Simulation summary

| Formula | Space group | Case | Method | Theoretical band gap [eV] |
|---|---|---|---|---|
| chalcopyrite beryllium silicon nitride | - | - | HSE06 | 4.89 |
| MgSnP2 | I-42d | - | BLYP | 1.29 |
| InAl3AsSb3 | Cm | +3% biaxial strain in the (001) plane | r2SCAN+D4 | 0.55 |
| B3N2As | C222 | on the lattice of B3N2P | evGW@r2SCAN | 1.83 |